[DFT-HSE06] MgTl2Cl4 (C2/m, No. 12), (110) surface plane, t_film = 10.8 Å: electron affinity = 2.18 eV
[DFT-PBEsol] Ta4FeRh (P4/mcc, No. 124): volume = 16.0 Å^3/atom
[DFT-HSE06] CoAuIn3 (P3m1, No. 156), (11-20) surface plane, t_film = 6.7 Å: computed band gap = 0.00 eV
[rVV10] W2V2S7Se (P3m1, No. 156), As dopant on a S site (As_S) (site 6 of 7), 1 of 21 replaced: substitution energy E_sub = 2.00 eV
[DFT-HSE06] Ni2Sn3, (0001)-oriented film, ~11 Å thick, outermost Ni replaced by Co: density of electronic states g(E) within roughly 0.2 eV on either side of the Fermi level = 0.434 states/eV per atom, spin polarisation in the vicinity of the Fermi level = 0.29 %, largest local spin magnetic moment μ_spin = 1.918 Bohr magnetons
[DFT-PBEsol] Mn2Fe7Co (P1, No. 1): ρ = 8.615 g cm⁻³, average nearest-neighbor distance = 2.395 Å, a = 4.617 Å, unit cell dimension b = 4.618 Å, lattice parameter c = 6.087 Å, average distance between Fe and its 8 nearest neighbours = 2.411 Å
[v2-sregTM] PtAgBi2 (P-3m1): density of electronic states g(E) within roughly 0.2 eV on either side of the Fermi level = 0.354 states/eV per atom, mean magnitude of the group velocity on the Fermi surface = 7.675 10⁵ m/s
[PET-OMat-S (machine-learned potential)] FeSbTe (Pnma) (remark: not the ground state): GH = 6.64 GPa, polycrystalline Young's modulus (Hill) = 18.60 GPa, maximum zone-centre phonon frequency ω_max of the modelled cell = 219.6 1/cm, Poisson's ratio (Voigt–Reuss–Hill average) = 0.400, longitudinal sound velocity vl (polycrystalline) = 2.631 km/s, transverse elastic wave velocity in the polycrystal = 1.073 km/s
[DFT-r2SCAN] SrNiAgGe (P4/nmm), (100) surface, 4.0 Å film: E_vac − EF = 4.01 eV
[MACE-MPA-0 (machine-learned potential)] KRbSn2S2O (C2/m, No. 12) (remark: doubtful: it relaxed to a cell whose proportions differ from the given one's by over 8%): ΔHf = -1.01 eV/atom
[DFT-r2SCAN] Fe2PtNiN (P4/mmm): density of electronic states g(E) within roughly 0.4 eV on either side of the Fermi level = 0.584 states/eV per atom, spin polarisation in the vicinity of the Fermi level = -65.80 %, largest local spin magnetic moment μ_spin = 2.891 Bohr magnetons
[OFR2] TaAsO5 (P4/n, No. 85), (100) surface plane, t_film = 10.0 Å (remark: doubtful: it includes the strain energy of another functional's geometry): surface energy = 1.27 J/m^2
[DFT-HSE06] ZnIn11As10Sb2 (Fmm2, No. 42) (remark: doubtful): largest local spin magnetic moment μ_spin = 0.000 Bohr magnetons
[DFT-HSE06] VCoSi (R-3m) (remark: doubtful: it includes the strain energy of another functional's geometry): ΔHf = -0.04 eV/atom
[r2SCAN+rVV10] Ag2HgGeSe2Te2 (Fmm2, No. 42), (110) surface plane, t_film = 12.3 Å (remark: doubtful: the cells may differ in a second way, such as a distortion that only some of them made, so their differences needn't come from the stated change): computed band gap = 0.90 eV
[HSE06+D3(BJ)] In2Sb2S3Te3 (Pm), sheet, 1 layer (remark: doubtful: it includes the strain energy of another functional's geometry): ΔHf = -0.23 eV/atom
[DFT-r2SCAN] Ag2O3 (Fdd2), Ge substituting for Ag, 1 in 12: a = 10.51 Å, unit cell dimension b = 13.03 Å, lattice parameter c = 3.604 Å, mean dopant–neighbour distance over the 4 closest atoms = 1.860 Å, ΔV_atom/V_atom = -1.354 %
[DFT-r2SCAN] Sc2TiZn3 (P4/mmm, No. 123), (110) surface plane, t_film = 6.9 Å: computed band gap = 0.00 eV
[DFT-PBEsol] florenskyite (TiFeP), (001) surface plane, t_film = 10.1 Å: density of electronic states g(E) within roughly 0.2 eV on either side of the Fermi level = 0.788 states/eV per atom, spin polarisation in the vicinity of the Fermi level = -17.09 %, largest local spin magnetic moment μ_spin = 1.558 Bohr magnetons
[DFT-r2SCAN] Cs2PoI6 (Fm-3m, No. 225), Bi dopant on a Po site (BiPo), 1 of 4 replaced: a = 11.98 Å, mean dopant–neighbour distance over the 6 closest atoms = 3.051 Å, ΔV_atom/V_atom = -0.475 %
[SCAN+rVV10] Zr2TiSn2Se10 (C2/m, No. 12), neutral Se vacancy (VSe) (next to 1 Ti and 2 Zr), 30 atoms per supercell, pure elements as reference (remark: doubtful: it includes the strain energy of another functional's geometry): energy of formation = 2.73 eV
[DFT-HSE06] Ga3Al5As7Sb (Cm, No. 8), Hg dopant on a Ga site (HgGa) (site 2 of 3), 1 of 6 replaced: substitution energy E_sub = 1.90 eV
[DFT-r2SCAN] PdSn4 (C2/m, No. 12), Sb dopant on a Sn site (SbSn) (site 3 of 3), 1 of 24 replaced: density of electronic states g(E) within roughly 0.4 eV on either side of the Fermi level = 0.440 states/eV per atom
[AM05] ScNbO4 (scandium niobate) (Cmmm, No. 65): harmonic mean of the directional hole effective masses = 1.990 m_e